{"compound": "YCd4SbS2O2", "space_group": "P4/mmm, no. 123", "method": "MACE-MPA-0 (machine-learned potential)", "remark": "doubtful: the cell and its end members may not have kept one structure", "energy of mixing from YCd4SbO4 and YCd4SbS4 in the P4/mmm structure [meV/atom]": 130.6}